Calculated properties

r2SCAN+rVV10 run on ZnHg4Te5 in R3m finished: theoretical density = 7.49 g/cm³, energy above the lowest-energy combination of other phases = 14 meV per atom, cohesive energy = 1.94 eV per atom, total density of states (TDOS) at E_F = 0.00 per eV per atom
r2SCAN+rVV10 run on Sc11Te16 in P2/m finished: volume per atom = 29.2 Å3/atom